When the reaction [C2H3O2]* + MoO2Cl2 → Cl* + [C2H3O2]MoO2Cl at a full inhibitor layer of acetic acid (bound by AcOH + OH* → C2H3O2* + H2O; 3.4 per nm²), less one molecule per cell, on a-SiO2 (4.1 OH/nm²) (1.45 nm² cell) is calculated with optB88-vdW//r2SCAN+rVV10 (remark: not checked against measurements; one patch of a glass that a learned potential made; the slab has a lower form), the TS energy relative to separated reactants is 0.59 eV, the activation barrier from the adsorbed state is 1.43 eV, the final-state energy with products adsorbed, relative to reactants at infinite separation is -0.75 eV and the ΔE_rxn (separated reactants → separated products) is 0.38 eV.